DFT results

We ran r2SCAN+rVV10 on CsLiPb2Br6 (R3, no. 146) and found that its Br 4p-band center vs. VBM (occupied states) is -1.83 eV.

We ran r2SCAN+U on nickel pyrovanadate (C2/m, no. 12) and found that its nickel 3d occupation number per atom is 8.1, its Ni 3d-band center vs. VBM (occupied states) is -2.53 eV, its vanadium 3d occupation number per atom is 2.9, its V 3d-band center vs. VBM (occupied states) is -3.72 eV, its oxygen 2p occupation number per atom is 4.9 and its O 2p-band center vs. VBM (occupied states) is -2.79 eV.

We ran r²SCAN on RbEu(SeO4)2 (C2/m, no. 12) and found that its electron DOS effective mass is 9.4 m_0, its effective DOS N_c (T = 300 K) is 7.2e+20 cm⁻³, its E(next same-spin CB) − E(lowest CB) is 3.79 eV, its exchange splitting between the conduction band minima of the two spin channels is 3.84 eV, its effective mass (holes) is 11 m_0 and its effective hole mass for density of states calculations is 6.4 m_0.

When V2Pd4Pt3 (C2/m) is calculated with r²SCAN, the shear modulus is 85.7 GPa, the elastic modulus (E) is 226 GPa, the negative ratio of transverse to axial strain is 0.32, the mass density is 14 g/cm3, the bulk modulus under hydrostatic loading is 208 GPa and the universal elastic anisotropy index is 0.76.

When Ta3Al2Si4 (C2, no. 5) is calculated with r²SCAN, the N(E_F) including spin-orbit coupling is 0.16 per eV per atom and the cohesive energy E_c including the spin-orbit interaction is 5.78 eV per atom.

We ran r²SCAN on Bi3O4F (C2, no. 5) and found that its conduction-band effective mass is 0.69 m_0.

We ran r²SCAN on CuIn2 (Fddd, no. 70) and found that its volume per atom is 19.7 Å³/atom.

When Sr2BiNiO6 (I4/m) is calculated with HSE06, the max. abs. magnetic moment per Ni atom (within atomic spheres) is 0.97 μ_B.

When Ti2AuIn (Pmmn) is calculated with r²SCAN, the ρλ along the worst axis is 46.7 ×10⁻¹⁶ Ω m².

We ran r²SCAN on NdMg5Ni (Cmcm, no. 63) and found that its NN Mg–Ni separation is 2.65 angstrom, its NN Nd–Ni separation is 2.79 angstrom and its nearest-neighbour spacing d(Mg–Mg) is 2.97 angstrom.

When KSrMnBr5 (C2/c, no. 15) is calculated with r2SCAN+U+rVV10, the absolute difference between majority- and minority-spin VBM energies is 0.30 eV and the conduction band edge splitting ΔE_c between spin channels is 0.32 eV.

We ran r²SCAN on Ti5TaIn4 (P4/mmm) and found that its Ti 3d projected DOS at the Fermi level (states/eV per Ti atom) is 0.92, its Ta 5d projected DOS at the Fermi level (states/eV per Ta atom) is 0.70, its In 5s projected DOS at the Fermi level (states/eV per In atom) is 0.012 and its In 5p projected DOS at the Fermi level (states/eV per In atom) is 0.17.

When GdScH2Cl4 (P-6m2) is calculated with HSE06, the calculated smallest direct gap is 4.21 eV.

When rubidium hexabromostannate (I4/m, no. 87) is calculated with r2SCAN+rVV10 shifted to the HSE06 gap, the refractive index in the long-wavelength limit is 1.89, the optical dielectric constant is 3.56, the real part of the complex refractive index at 589 nm is 1.96, the Δn(λ → ∞) is 0.002, the double refraction for 589 nm light is 0.004 and the direct absorption edge (α = 1 μm⁻¹) is 2.78 eV.

We ran r²SCAN on IrPt5 (Cmmm) and found that its N(E_F) including spin-orbit coupling is 1.52 per eV per atom and its cohesive energy E_c including the spin-orbit interaction is 5.30 eV per atom.

We ran r2SCAN+rVV10 shifted to the HSE06 gap on RbYMnSe3 (Cmcm) and found that its direct absorption edge (α = 1 μm⁻¹) is 3.18 eV, its calculated onset energy in excess of the band gap E_g is 0.23 eV, its direct absorption edge (α = 10 μm⁻¹) is 3.33 eV, its direct absorption coefficient at 589 nm is 0.00 per μm and its η_max of an ideal 0.5 μm thick solar cell (direct transitions only) is 3.0 %.

When Tl3TbAc2Te6 (C2/m, no. 12) is calculated with r2SCAN+rVV10 (remark: 4f levels left out), the energy above the convex hull is 25 meV/atom, the mass density is 7.28 g/cm3 and the ΔE_f with SOC is -1.246 eV per atom.

We ran r²SCAN on Sc6Pt13In4 (Im-3m, no. 229) and found that its ħω_p (intraband, unscreened) is 2.73 eV, its lowest volume plasmon energy E_p is 11.80 eV, its total solar absorptance of an opaque surface is 46 %, its visible transmittance T_vis at a film thickness of 10 nm is 19 % and its ⟨ε_2^inter⟩ (800–2500 nm) is 33.

When Ni4Pd5Cu (P4/mmm, no. 123) is calculated with r²SCAN, the ρλ along the worst axis is 13.2 ×10⁻¹⁶ Ω m² and the degree of spin polarization of the current is 48 %.

When RhPt6Zn (P4/mmm, no. 123) is calculated with r²SCAN, the interband ε_2 at 0.5 eV is 110, the interband ε_2 at 0.75 eV is 73, the interband ε_2 at 1 eV is 58, the interband ε_2 at 1.25 eV is 47, the interband ε_2 at 1.5 eV is 41 and the interband ε_2 at 2 eV is 24.

We ran r²SCAN on MgPd2Pt4 (C2/m, no. 12) and found that its formation energy is -0.32 eV per atom.

We ran r²SCAN on NiRhPt (Cmcm) and found that its magnetization M is 0.74 μB/atom.

We ran r²SCAN on Cs2RbScF6 (I4/m, no. 87) and found that its m_n* parallel to the (001) plane is 0.47 m_0 and its conduction-band effective mass along c is 0.52 m_0.

We ran r²SCAN on KAc4F13 (I-4) and found that its potassium 3p occupation number per atom is 6.0, its K 3p-band center vs. VBM (occupied states) is -9.07 eV, its actinium 6d occupation number per atom is 0.8, its Ac 6d-band center vs. VBM (occupied states) is -2.03 eV, its actinium 5f occupation number per atom is 0.4 and its Ac 5f-band center vs. VBM (occupied states) is -1.52 eV.